First-principles data

Calculations on a free-standing (101) slab of monoclinic (P21/c) ZrO2 with 3 cation layers (bare) with r2SCAN+rVV10 (remark: not checked against measurements; it may have no barrier to the lower form; only metastable) yield an effective coordination number (ECN) in cation layer 1 from the surface, top and bottom averaged of 4.3 and an effective coordination number (ECN) in cation layer 2 from the surface, top and bottom averaged of 5.5.